Within r²SCAN+rVV10, a shorted metal-ferroelectric-metal structure of Pca2_1 Hf₀.₅Zr₀.₅O₂(001) with Ta-terminated TaN(111) as top and bottom electrodes (8 cation planes thick, ordered alloy, rock-salt TaN strained to fit the film, abrupt single-domain model, polarization counted from cubic fluorite, with 1/2 F added for each outermost cation at its top interface, polarized away from the top interface, at the interface that the polarization points toward) (remark: not checked against measurements; an electrode reconstructed) is found to have an areal density of contacts from the film's O to the electrode's Ta of 10.1 per nm², a shortest length of contacts from the film's O to the electrode's Ta of 2.00 Å, a mean length of contacts from the film's O to the electrode's Ta of 2.13 Å, an areal density of contacts from the film's Zr to the electrode's Ta of 15.1 per nm², a shortest length of contacts from the film's Zr to the electrode's Ta of 2.91 Å and a mean length of contacts from the film's Zr to the electrode's Ta of 3.32 Å.